Computed values

TiSi2 (space group Fddd, No. 70), scandium impurity atoms dissolved, Δμi ≤ 0 and vacancy E_f ≥ 0 as the only bounds on the rich limits, no limits from other compounds by optB86b-vdW on r2SCAN geometries (remark: the same calculation in r2SCAN missed its lab check; this route is in doubt) → equilibrium activation energy Q for diffusion via Ti vacancies in the Ti-rich limit, measured from its lowest-energy site 8.14 eV, Si-rich equilibrium activation enthalpy of diffusion via V_Ti, with its most stable site as the zero of energy 5.99 eV
TiC (space group Fm-3m), dissolved Os, rich limits set by the pure elements or spontaneous vacancies, ignoring other compounds by PBEsol on r2SCAN geometries (remark: the same calculation in r2SCAN missed its lab check; this route is in doubt) → equilibrium activation energy Q for diffusion via Ti vacancies in the Ti-rich limit, measured from its lowest-energy site 10.46 eV, Ti-rich equilibrium activation enthalpy of diffusion via V_C, with its most stable site as the zero of energy 5.47 eV, C-rich equilibrium activation enthalpy of diffusion via V_Ti, with its most stable site as the zero of energy 9.80 eV, equilibrium activation energy Q for diffusion via C vacancies in the C-rich limit, measured from its lowest-energy site 7.48 eV